CsYGeS4 [P21/m]; r2SCAN+rVV10; CBM effective mass 0.91 m0
SrMg5P4 [P-3m1]; r²SCAN; CBM effective mass 0.48 m0
Mg2ScNbO6 [R3]; r²SCAN; CBM effective mass 4.00 m0
ordered LaOBr0.25Cl0.75 [P4mm]; r²SCAN; CBM effective mass 0.91 m0
Pu2VCl8 [C2/m]; r2SCAN+U+rVV10; CBM effective mass 26.00 m0
BiKrF7 [P21/c]; r2SCAN+rVV10; CBM effective mass 3.40 m0
CaCTeO5 [Pbca]; r²SCAN; CBM effective mass 1.90 m0
C10H17N7O2 [P-1]; r2SCAN+rVV10; CBM effective mass 34.00 m0
Rb2Al2V2O9 [P-1]; r²SCAN; CBM effective mass 7.60 m0
Na2Si2O5 [P21/c]; r²SCAN; CBM effective mass 0.51 m0
RbSc2Br6 [C2/m]; r2SCAN+rVV10; CBM effective mass 4.80 m0
GeBi2Po4 [R-3m]; r2SCAN+rVV10; CBM effective mass 0.10 m0
Cs2HfBr4Cl2 [C2/m]; r2SCAN+rVV10; CBM effective mass 2.30 m0
C10H13AgO2S2 [P-1]; r2SCAN+rVV10; CBM effective mass 5.20 m0
C20H18F8I2N4O2 [P-1]; r2SCAN+rVV10; CBM effective mass 8.50 m0
In2CrF8 [C2/m]; r2SCAN+U; CBM effective mass 0.52 m0
Am2O2(CO3) [Cmcm]; r²SCAN; CBM effective mass 5.20 m0
Tl3Tm2SbS6 [C2/m]; r2SCAN+rVV10; CBM effective mass 0.27 m0
Co2CrV3(PO4)6 [P1]; r2SCAN+U; CBM effective mass 22.00 m0
SrFeTeO6 [C2]; r2SCAN+U; CBM effective mass 2.50 m0
Ca3Cu3(AsO4)4 [C2]; r²SCAN; CBM effective mass 9.00 m0
Na3LiPu3S8 [R-3m]; r²SCAN; CBM effective mass 23.00 m0
CsEuBrCl2 [P4/mbm]; r2SCAN+rVV10; CBM effective mass 0.64 m0
ordered Mg0.5Cd0.5Se [P3m1]; r2SCAN+rVV10; CBM effective mass 0.17 m0